polar orthorhombic (Pca21) HfO2 with Si on 6.25% of the cation sites, (111) film at 0% biaxial strain, one quasi-random Hf30Si2O64 cell, uniform polarization reversal through the tetragonal structure; r2SCAN+rVV10 (remark: the tetragonal structure is distorted); mean travel of the anions relative to the cations: 0.446 Å; effective charge of an anion over its travel: -1.91 e
Ce-substituted Pca2₁ Hf$_{0.5}$Zr$_{0.5}$O$_2$, 6.25% of cation sites, biaxially strained (0%) (111) film, single Hf$_{15}$Zr$_{15}$Ce$_2$O$_{64}$ SQS, coherent polarization reversal by exchange of the polar and nonpolar spacer layers; r2SCAN+rVV10; mean travel of the anions relative to the cations: 0.557 Å; effective charge of an anion over its travel: -1.95 e
wurtzite Al$_{0.67}$Sc$_{0.33}$N with Ca on 2.08% of the cation sites and O on 2.08% of the anion sites, zero stress, single Al$_{31}$Sc$_{16}$CaN$_{47}$O SQS, homogeneous polarization switching via the nonpolar h-BN-like phase; r2SCAN+rVV10; mean travel of the anions relative to the cations: 1.033 Å; effective charge of an anion over its travel: -3.00 e
polar orthorhombic (Pca21) Hf$_{0.5}$Zr$_{0.5}$O$_2$ with Y on 6.25% of the cation sites and compensating vacancies on 1.56% of the O sites, ε = +1% (biaxial), (111) film, Hf$_{15}$Zr$_{15}$Y$_2$O$_{63}$ SQS supercell, uniform P reversal, oxygen moving across the cation planes via a Pbcm structure; r2SCAN+rVV10; mean travel of the anions relative to the cations: 0.729 Å; effective charge of an anion over its travel: -2.02 e
polar orthorhombic (Pca21) HfO$_2$ with Be on 3.12% of the cation sites and compensating vacancies on 1.56% of the O sites, fully relaxed, one Hf$_{31}$BeO$_{63}$ SQS, uniform shift-across (SA) switching path through Pbcm, O passing through the cation planes; r2SCAN+rVV10; mean travel of the anions relative to the cations: 0.724 Å; effective charge of an anion over its travel: -2.04 e
polar orthorhombic (Pca21) ZrO$_2$ with Fe on 12.5% of the cation sites and compensating vacancies on 3.12% of the O sites, fully relaxed, one Zr$_{28}$Fe$_4$O$_{62}$ SQS, uniform shift-across (SA) switching path through Pbcm, O passing through the cation planes; r2SCAN+rVV10 (remark: includes an atom's hop to another site; an electronic state is unsure); mean travel of the anions relative to the cations: 0.789 Å; effective charge of an anion over its travel: -2.01 e